Calculated properties

At the HSE06 ΔSCF on r2SCAN+rVV10 geometries level, an N atom (in CH4Cl2HfN; bonded to H, C and Hf; accepting an H bond from O) of the adsorbed product of the step O-HfCl3* + MeNH2 → O-HfCl2(NHMe)* + HCl (earlier: HfCl4 binds at O-H and loses Cl as HCl) on (101)-oriented α-cristobalite SiO2 with a single-silanol surface concentration of 4.9 × 10¹⁴ cm⁻² (adsorption density 0.61 nm⁻²) (remark: not checked against measurements; the product may have lower forms) shows a core-level N 1s binding-energy shift (relative to N bonded to 2 H and C in gaseous MeNH2) of -1.29 eV. According to PBEsol + dilute-defect thermodynamics, an Al self-interstitial in Al6Re in Cmcm, No. 63 (remark: not checked against measurements; a host atom left its site as it relaxed) has an effective E_f of the defect in stoichiometric material at low T of 1.30 eV. At the r²SCAN level, an O vacancy (charge +2) in a-InGaZnO (In:Ga:Zn = 3:2:1) (remark: not checked against measurements; a learned potential made the glass; without the cell's charged background, about 0.2 eV higher per unit of positive charge; with the core hole its sign may differ; some sites include a lasting rearrangement of the glass) shows an initial-state O 1s binding energy shift (averaged over O atoms within 4 Å of the defect, relative to the same atoms in the defect-free structure, mean of 8 sites) of 0.08 eV, an initial-state O 1s BE shift (avg. over O within 4 Å of the defect vs. same atoms without it, min. of 8 sites) of -0.06 eV and an initial-state O 1s ⟨EB(with defect) − EB(without defect)⟩ over the same O atoms within 4 Å of the defect (maximum of 8 sites) of 0.27 eV. According to r²SCAN, YIr2Si2 in I4/mmm (remark: not checked against measurements) has a specific Sharvin conductance, (001) plane of 0.544 ×10¹⁵ S/m², a specific Sharvin conductance, (100) plane of 0.388 ×10¹⁵ S/m², a specific Sharvin conductance, (110) plane of 0.371 ×10¹⁵ S/m², a specific Sharvin conductance, (101) plane of 0.417 ×10¹⁵ S/m², a specific Sharvin conductance, (111) plane of 0.397 ×10¹⁵ S/m² and a direction-averaged specific Sharvin conductance of 0.444 ×10¹⁵ S/m².